Calculated properties

Calculations on a surface Hf atom (bonded to 5 O and N, and to F of the adsorbate; 1.1 Å below the adsorbate-free surface's top heavy atom) beside reacted XeF2 (split into Xe (with no bond to the surface) and 2 × F (on Hf)) on aminated monoclinic HfO2(001), with 3.8 bridging NH2 and 3.8 bridging OH per nm² (coverage 0.95 per nm²) with r2SCAN on r2SCAN+rVV10 geometries (remark: the surface is metastable, as it has a lower form; other products may be lower) yield a ground-state Bader charge of Hf of 2.65 e and an atoms-in-molecules (AIM) charge on Hf with the core vacancy present and its charge counted of 2.80 e.